ScRh4In3 (Pmmm) by r²SCAN -> longest Rh–X distance (X = first-shell neighbor) 3.356 angstrom
FeCoNi2 (I4/mmm), -2.4% biaxial strain in the (001) plane by AM05 -> average DOS within approximately ±0.2 eV of the Fermi level 0.666 states/eV per atom, Fermi-surface average of vF 3.442 10⁵ m/s, spin polarization ratio near the Fermi energy -48.39 %, largest local spin magnetic moment μ_spin 2.653 μB